Computed values

Crystal, Symmetry, Method, Result
Ga7BN8, "Cm, No. 8", r²SCAN shifted to the HSE06 gap, n(0) 2.23; ε∞ 4.98; real part of the complex refractive index at 589 nm 2.29; Δn (long-wavelength limit) 0.024; birefringence at 589 nm 0.026; Abbe's number 26
FeTa2F12, "P-1, No. 2", r²SCAN+U+rVV10 shifted to the HSE06 gap, n(0) 1.58; ε∞ 2.49; real part of the complex refractive index at 589 nm 1.60; Δn (long-wavelength limit) 0.022; birefringence at 589 nm 0.024; Abbe's number 48
bismuth tellurium bromide (BiTeBr), "P3m1, No. 156", r²SCAN shifted to the HSE06 gap + SOC, n(0) 3.47; ε∞ 12.1; real part of the complex refractive index at 589 nm 3.68; Δn (long-wavelength limit) 0.619; birefringence at 589 nm 0.179; energy at which direct absorption first reaches 1 per micrometre 0.81 eV
SrPb4Se5, "Immm, No. 71", r²SCAN shifted to the HSE06 gap + SOC, n(0) 3.93; ε∞ 15.5; real part of the complex refractive index at 589 nm 4.63; Δn (long-wavelength limit) 0.369; birefringence at 589 nm 0.515; energy at which direct absorption first reaches 1 per micrometre 0.80 eV
Tl5BiF8, "R-3m, No. 166", r²SCAN shifted to the HSE06 gap + SOC, n(0) 1.81; ε∞ 3.29; real part of the complex refractive index at 589 nm 1.87; Δn (long-wavelength limit) 0.010; birefringence at 589 nm 0.008; Abbe's number 19
Y2Cr2O7, "I4_1/a, No. 88", r²SCAN+U shifted to the HSE06 gap, n(0) 2.46; ε∞ 6.06; real part of the complex refractive index at 589 nm 2.89; Δn (long-wavelength limit) 0.002; birefringence at 589 nm 0.015; energy at which direct absorption first reaches 1 per micrometre 2.27 eV
Zr2Ni2AlBi, "I-42d, No. 122", r²SCAN shifted to the HSE06 gap, n(0) 4.62; ε∞ 21.4; real part of the complex refractive index at 589 nm 4.73; Δn (long-wavelength limit) 0.027; birefringence at 589 nm 0.242; energy at which direct absorption first reaches 1 per micrometre 0.80 eV
La2Ta2O7F2, "C2/m, No. 12", r²SCAN shifted to the HSE06 gap, n(0) 1.96; ε∞ 3.84; real part of the complex refractive index at 589 nm 2.00; Δn (long-wavelength limit) 0.062; birefringence at 589 nm 0.072; Abbe's number 35
Ag2CuVTe4, P-42m, r²SCAN+rVV10 shifted to the HSE06 gap, n(0) 3.18; ε∞ 10.1; real part of the complex refractive index at 589 nm 3.36; Δn (long-wavelength limit) 0.172; birefringence at 589 nm 0.902; energy at which direct absorption first reaches 1 per micrometre 1.54 eV
RbNa2VO4, I-42m, r²SCAN shifted to the HSE06 gap, n(0) 1.73; ε∞ 3.00; real part of the complex refractive index at 589 nm 1.77; Δn (long-wavelength limit) 0.000; birefringence at 589 nm 0.000; Abbe's number 32
Fr2MnF6, "Fm-3m, No. 225", r²SCAN+U shifted to the HSE06 gap, n(0) 1.55; ε∞ 2.41; real part of the complex refractive index at 589 nm 1.57; Abbe's number 50; energy at which direct absorption first reaches 1 per micrometre 6.17 eV; calculated excess of the optical onset over the energy gap 0.74 eV
C20H13BrO5, P-1, r²SCAN+rVV10 shifted to the HSE06 gap, n(0) 1.89; ε∞ 3.59; real part of the complex refractive index at 589 nm 2.01; Δn (long-wavelength limit) 0.559; birefringence at 589 nm 0.715; energy at which direct absorption first reaches 1 per micrometre 2.33 eV